When VN (Fm-3m) is measured, the shear modulus is 159 GPa (isotropic average). When VN (cubic, Fm-3m) is measured, the Young's modulus is 380 GPa (298 K). According to DFT-PBEsol, VN in No. 186 has an electronic density of states near the Fermi level (within about 0.2 eV) of 0.461 states/eV per atom, an average Fermi velocity of 2.371 10⁵ m/s, a Hill-averaged shear modulus GH of 60.86 GPa, a Hill Young's modulus EH of 168.8 GPa, a C11 of 307.2 GPa and a C12 of 170.9 GPa.
According to DFT-PBE, Ag4CuPdIn2 in No. 25 has an electronic density of states near the Fermi level (within about 0.2 eV) of 0.327 states/eV per atom, a Hill-averaged shear modulus GH of 22.25 GPa, a Hill Young's modulus EH of 61.86 GPa, a νH of 0.390, a polycrystalline longitudinal sound velocity of 3.568 km s⁻¹ and a speed of sound (shear waves, polycrystal) of 1.513 km s⁻¹.
According to DFT-PBEsol, antiperovskite Fe3RhN (-1% (001) biaxial strain) has an electronic density of states near the Fermi level (within about 0.2 eV) of 1.132 states/eV per atom, a degree of spin polarisation around EF of -12.73 %, a largest local magnetic moment (spin contribution) of 2.367 μB, an E_strained − E_unstrained of 2.986 meV/atom and an average in-plane normal stress (+ tensile, − compressive) of -4.208 GPa.
According to rev-vdW-DF2, CuGeO2 in No. 36 (keeping the SnGeO2 lattice) has an electronic density of states near the Fermi level (within about 0.2 eV) of 0.920 states/eV per atom, a degree of spin polarisation around EF of -29.08 % and a largest local magnetic moment (spin contribution) of 0.255 μB.